DFT results

clean Si(100)-p(2×2) buckled-dimer surface after addition of 13.5 Cl atoms per nm², recoil ejection of SiCl3 from the surface, SiCl3 recoiling as a unit along the outward normal, bound to the surface by 1 Si–Si bond, its Si initially 1.88 Å below the uppermost atom, 1.18 nm² supercell at 0 K | r²SCAN (remark: Bader's method divides the host's own bonds unreliably) | QTAIM charge of the kicked Si atom prior to the kick: 2.17 e | avg. Bader charge (bonded Si neighbors, pre-kick): 1.45 e